{"compound": "alpha-cristobalite SiO2 (101) surface carrying 4.9 × 10¹⁴ single silanols/cm²", "system": "band of the Si-O stretch of O bonded to Hf and Si (mixed with the Hf-O stretch of O bonded to Hf and Si; one mode per cell) at the reacting site before the step O-HfCl3* + N2H4 → O-HfCl2(NHNH2)* + HCl (earlier: HfCl4 binds at O-H and loses Cl as HCl), slab model with a cell area of 1.6 nm²", "method": "GGA-PBEsol", "remark": "not checked against measurements", "infrared band strength per cell for out-of-plane polarisation [km/mol]": 340}
{"compound": "hydroxylated α-Al2O3(0001), with 15.3 bridging OH per nm²", "system": "band of the O-H stretch of OH bonded to two Al (the higher in wavenumber of 2 such; 3 modes per cell) at the reacting site before the step O-H* + SiMe3(NMe2) → O-SiMe3* + HNMe2, 1.4 nm² cell", "method": "GGA-PBEsol", "remark": "not checked against measurements; rough, from few k-points", "absolute IR intensity A per cell (E ∥ surface, both directions summed) [km/mol]": 14}
{"compound": "Cl-terminated Si(001)-(2×1)", "system": "band of the symmetric Si-Cl stretch of Cl bonded to Si (mixed with the Ge-Si stretch of Si bonded to three Cl and Ge; skeletal bend at Si bonded to three Cl and Ge; one mode per cell) at the reacting site after the step SiCl2(g) + Cl* → SiCl3* (at a surface Ge atom next to Ge), slab model with a cell area of 2.4 nm²", "method": "r2SCAN+rVV10", "remark": "not checked against measurements; this method's intensities are noisy on Si and Ge, and weak ones by twofold or more; the product may have lower forms", "infrared band strength per cell for out-of-plane polarisation [km/mol]": 20}
{"compound": "(0001) surface of β-Si3N4 bearing 6.0 NH2 and 6.0 NH per square nanometer", "system": "band of the symmetric N-H stretch of NH2 bonded to Si (2 modes per cell) at the reacting site after the step N-MoF5* + NH3 → N-MoF4(NH2)* + HF (earlier: MoF6 binds at N-H and loses F as HF; one surface proton had also moved), slab model with a cell area of 1.5 nm²", "method": "GGA-PBEsol", "remark": "not checked against measurements; the product may have lower forms", "infrared band strength per cell for out-of-plane polarisation [km/mol]": 1.4}